Computed values

At the r2SCAN+rVV10 level, the band of the C-C stretch of CH bonded to two C and W (mixed with the bend of CH bonded to two C and W; bend of CH bonded to two C and two W; the 3rd highest in wavenumber of 3 such; one mode per cell) at the reacting site after the step aniline → NHPh* + H* (aniline dissociates at a bond to H) on bare W(110) surface (lateral cell size 1.1 nm²) (remark: such values missed their lab check in r2SCAN+rVV10; the product may have lower forms) shows a harmonic normal-mode frequency of 901 1/cm.

According to TASK, an O vacancy decorated with NH near the interface of amorphous HfO2 on amorphous In2O3 (0.0 angstroms inside the HfO2 (amorphous) from interface 1) (remark: one site in one model; one charge is only metastable; the glass itself may hold the carrier; the passivant doesn't stay bonded at the defect; the defect moves or rebonds away from this site; includes a wider rearrangement of the stack; its depth differs with its charge; the same calculation in HSE06 missed its lab check) has an ε(+6/+5) − E_VBM, a-In2O3 of -0.05 eV.

According to LAK on r2SCAN geometries, an H atom (neighbours Ga at 1.67 Å (which has 3 O), Ga at 1.74 Å (3 O); nearest O at 2.77 and 2.81 Å) at an O vacancy holding one H (charge +1; as H on metal; the missing O was bonded to 3 Ga; nearest metals Ga at 1.8 Å, Ga at 1.8 Å, Ga at 3.3 Å, Ga at 3.4 Å and Ga at 3.4 Å) in In-Ga-Zn oxide (amorphous, 1:3:2 metal atomic ratio) (remark: such values missed their lab check, which had only other elements; a learned potential made the glass) has a ²H quadrupole coupling C_Q (eQV_zz/h) of 0.091 MHz and a quadrupolar asymmetry of 0.13.

According to TASK on r2SCAN geometries, Si3Ge (P-4m2) doped with indium to 1.9×10²⁰ cm⁻³ (0.521% of the silicon sites) (ordered alloy host, neutral dopants in a periodic supercell, site with 2 Si and 2 Ge neighbors, lattice fixed at undoped r2SCAN values, C2v site, without spin-orbit coupling) (remark: not checked against measurements; another form is close in energy, and other methods may prefer it) has a penetration of the Fermi level into the valence band of the impurity-free host with as many holes in a uniform negative background of 0.138 eV.

At the r2SCAN with a full core hole level, the mean spectrum of 8 random O atoms in amorphous gallium zinc oxide with an atomic Ga:Zn ratio of 1:2 (quenched structure 6, no defects, broadening of 1 eV, energy axis shifted so the ZnO peak matches experiment) (remark: such values missed their lab check; a learned potential made the glass) shows a X-ray absorption onset E_onset at the O K edge (0.25 Mb criterion) of 532.36 eV, a spectral centroid Ec of the oxygen K-edge absorption in the range 528 to 548 eV of 538.60 eV and an oxygen K-shell absorption peak energy Ep (only peak) of 535.1 eV.

According to transition-state theory with Eckart tunneling on ωB97M-V//ωB97X-D3(BJ), the gas-phase abstraction Rh(EtCp)(cod) + OH → Rh(cyclo[CH2CH2CHCHCH2CHCHCH])(EtCp) + H2O (cod: 1,5-cyclooctadiene) (remark: not checked against measurements) has a log10 of the high-pressure-limit rate constant (cm³ molecule⁻¹ s⁻¹) at 100 °C of -13.4, a log10 of the high-pressure-limit rate constant (cm³ molecule⁻¹ s⁻¹) at 200 °C of -13.3, a log10 of the high-pressure-limit rate constant (cm³ molecule⁻¹ s⁻¹) at 300 °C of -13.2 and a log10 of the high-pressure-limit rate constant (cm³ molecule⁻¹ s⁻¹) at 400 °C of -13.1.

At the rev-vdW-DF2 level, the band of the antisymmetric Mo-N stretch of NH bonded to three Mo (the lower in wavenumber of 2 such; one mode per cell) at the reacting site after the step NH2* → NH* + H* (earlier: NH2 is adsorbed alone) on bare Mo(110) surface (lateral cell size 1.1 nm²) (remark: such values missed their lab check in r2SCAN+rVV10; the product may have lower forms) shows a harmonic normal-mode frequency of 326 1/cm.

At the r2SCAN+rVV10//rev-vdW-DF2 level, Ta(CH3O)2(NH3)* → Ta(CH3O)2(NH2)* + H* on the N-terminated ε-TaN(10-11) surface (remark: this method puts whole depositions too far uphill) shows a reaction energy E_rxn, non-interacting separate adsorbates of -1.47 eV.

According to RPBE//rev-vdW-DF2, the reaction HI* → H* + I* on Ru(0001) precovered with 1.3 cod per nm² (1.59 nm² cell, cod: 1,5-cyclooctadiene) (remark: the clean surface's value is doubtful; the saddle is mainly another motion than the bond's breaking; the clean surface's cell may differ in width) has a transition-state destabilization relative to the clean surface, both energies referenced to the gas (positive = less stable) of 0.21 eV.

At the r2SCAN ΔSCF level, the Sn–Li complex (Sn_Hf–Li_i) in monoclinic hafnium oxide (space group P21/c, #14) (charge -1, atom: Li with 4 O at 1.83 to 1.98 Å, 4 Hf at 2.49 to 2.84 Å and 1 Sn at 2.65 Å, part of the defect) (remark: such values missed their lab check, which had only other elements) shows a Li 1s BE shift referenced to the lithium-on-hafnium defect with charge -3 of 0.45 eV, an initial-state contribution to the Li 1s core-level shift relative to substitutional Li on the Hf site in charge state -3 of 1.33 eV and a final-state relaxation contribution to the Li 1s BE shift (reference: Li on the Hf sublattice at charge -3) of -0.88 eV.

At the r²SCAN level, the Si–Si complex (Si_C–Si_C) in 4H-silicon carbide (4H polytype, charge +2, Cs symmetry, local vibrational mode: the 3rd highest of 3, in a phonon gap) (remark: its lab check passed, but had no case like this) shows a harmonic vibrational frequency shift on substituting ³⁰Si for the defect's ²⁸Si of -8.1 1/cm.

At the transition-state theory with Eckart tunneling on CCSD(T)//ωB97X-D3(BJ) level, the gas-phase ligand exchange IrCl3 + SiH2Cl2 → IrHCl2 + SiHCl3 (remark: not checked against measurements; overstated, as the saddle lies below the reactants; strong spin-orbit coupling is left out; its basis overbinds saddles with such heavy atoms, so the barrier is probably too low) shows a log10 of the high-pressure-limit rate constant (cm³ molecule⁻¹ s⁻¹) at 100 °C of -9.6, a log10 of the high-pressure-limit rate constant (cm³ molecule⁻¹ s⁻¹) at 200 °C of -9.6, a log10 of the high-pressure-limit rate constant (cm³ molecule⁻¹ s⁻¹) at 300 °C of -9.7 and a log10 of the high-pressure-limit rate constant (cm³ molecule⁻¹ s⁻¹) at 400 °C of -10.2.